Computed values

| formula | space group | case | functional | remark | result |
|---|---|---|---|---|---|
| β-Ga₂O₃ | - | oxygen divacancy (V_O–V_O), on the O site with 3 Ga neighbours at a mean 1.87 Å and the O site with 3 Ga neighbours at a mean 1.87 Å, net spin 1 μB at charge +1 and 0 μB at charge 0, in a metastable form at charge +1 | DD-r2SCAN | one charge is never the lowest (negative U); the host also self-traps holes; from an extrapolated curve; such barriers missed their lab check, and real ones can be far lower | Eb,p (classical, CC diagram, q = 0 before capture) 0.46 eV |
| m-HfO₂ | - | C interstitial, net spin 1 μB at charge -1 and 0 μB at charge -2, in a metastable form at charge -1 | hybrid DFT (HSE06) | one charge is never the lowest (negative U); such barriers missed their lab check, and real ones can be far lower | classical e⁻ capture barrier (CCD curve crossing, q_initial = -1) 0.32 eV; Eb (Marcus), electron capture, q = -1 0.30 eV |
| beta-Si₃N₄ | - | O interstitial, net spin 0 μB at charge 0 and 1 μB at charge -1 | hybrid DFT (HSE06) | a lower electronic state was found; one charge is never the lowest (negative U); from an extrapolated curve; such barriers missed their lab check, and real ones can be far lower | classical e⁻ capture barrier (CCD curve crossing, q_initial = 0) 0.04 eV; Eb (Marcus), electron capture, q = 0 0.00 eV; ΔEb for h⁺ capture (Marcus), initial charge state -1 0.05 eV |
| 4H-SiC | - | native C interstitial, net spin 2 μB at charge 0 and 1 μB at charge -1, in a metastable form at charge 0 | DFT (r2SCAN) | such barriers missed their lab check, and real ones can be far lower | classical e⁻ capture barrier (CCD curve crossing, q_initial = 0) 0.04 eV; Eb (Marcus), electron capture, q = 0 0.04 eV; Eb,p (classical, CC diagram, q = -1 before capture) 1.01 eV; ΔEb for h⁺ capture (Marcus), initial charge state -1 0.44 eV |
| alpha-quartz SiO₂ | P3₂21 | Mg on the Si site, net spin 0 μB at charge 0 and 1 μB at charge -1 | HISS | it has rearranged away from the named sites; a lower electronic state was found; one vibration describes it poorly; such barriers missed their lab check, and real ones can be far lower | classical e⁻ capture barrier (CCD curve crossing, q_initial = 0) 0.00 eV; Eb (Marcus), electron capture, q = 0 0.11 eV; Eb,p (classical, CC diagram, q = -1 before capture) 0.21 eV; ΔEb for h⁺ capture (Marcus), initial charge state -1 0.21 eV |
| wurtzite GaN | P63mc | Ru on Ga's site, net spin 1 μB at charge +2 and 0 μB at charge +1 | DD-r2SCAN | such barriers missed their lab check, and real ones can be far lower | Eb,p (classical, CC diagram, q = +1 before capture) 0.03 eV; ΔEb for h⁺ capture (Marcus), initial charge state +1 0.03 eV |
| diamond cubic Si | - | Nb interstitial, net spin 2 μB at charge +1 and 1 μB at charge 0 | hybrid DFT (HSE06) | the carrier changes its orbital on the way; from an extrapolated curve; such barriers missed their lab check, and real ones can be far lower | classical e⁻ capture barrier (CCD curve crossing, q_initial = +1) 0.76 eV; Eb,p (classical, CC diagram, q = 0 before capture) 1.01 eV |
| wurtzite AlN | P6₃mc | C on the N site, net spin 0 μB at charge +5 and 1 μB at charge +4, in a metastable form at charge +4 | hybrid DFT (HSE06) | it has rearranged away from the named sites; an unsure charge correction; such barriers missed their lab check, and real ones can be far lower | Eb,p (classical, CC diagram, q = +4 before capture) 0.10 eV; ΔEb for h⁺ capture (Marcus), initial charge state +4 0.10 eV |
| InGaZnO₄ | P2/m | Ga vacancy, with its cations ordered, net spin 1 μB at charge 0 and 0 μB at charge -1 | HISS | one charge is never the lowest (negative U); the same atoms are lower as another defect; such barriers missed their lab check, and real ones can be far lower | classical e⁻ capture barrier (CCD curve crossing, q_initial = 0) 0.00 eV; Eb (Marcus), electron capture, q = 0 0.00 eV; ΔEb for h⁺ capture (Marcus), initial charge state -1 0.10 eV |
| alpha-Al₂O₃ | - | P on the O site, net spin 1 μB at charge 0 and 0 μB at charge -1 | DFT (r2SCAN) | such barriers missed their lab check, and real ones can be far lower | classical e⁻ capture barrier (CCD curve crossing, q_initial = 0) 1.13 eV; Eb (Marcus), electron capture, q = 0 1.16 eV; Eb,p (classical, CC diagram, q = -1 before capture) 1.59 eV; ΔEb for h⁺ capture (Marcus), initial charge state -1 1.37 eV |